## gas-phase dissociative electron attachment e⁻ + GeCl3(dmae) → GeCl3⁻ + dmae, dmae: 2-dimethylaminoethoxo
B2GP-PLYP-D3(BJ)//ωB97X-D3(BJ) results
remark: not checked against measurements
E_th (thermochemical, 0 K): 0.17 eV